Simulation summary

Compound, Symmetry, System, Theory, Remark, Result
Be2SnSiAs4, I-4, holes, r2SCAN with spin–orbit coupling, "The undoped crystal's own electrons and holes change the coefficient by 10 μV/K or more up to 10¹⁸ per cm³ at 900 K, and the second set's often at heavier doping and lower temperature too. Those values hang on the gap, and on giving electrons and holes the same relaxation time. r2SCAN usually makes a gap too narrow. HSE06 gives these bands a gap of 1.20 eV", Seebeck coefficient at 300 K (doping 1e+18 per cm³) 368 μV/K; Seebeck coefficient at 300 K (doping 1e+19 per cm³) 204 μV/K; Seebeck coefficient at 300 K (doping 1e+20 per cm³) 97 μV/K; Seebeck coefficient at 300 K (doping 1e+21 per cm³) 36 μV/K
CsAlSiO4, Pna21, electrons, HSE06 with spin–orbit coupling, -, Seebeck coefficient at 300 K (doping 1e+18 per cm³) -386 μV/K; Seebeck coefficient at 300 K (doping 1e+19 per cm³) -197 μV/K; Seebeck coefficient at 300 K (doping 1e+20 per cm³) -59 μV/K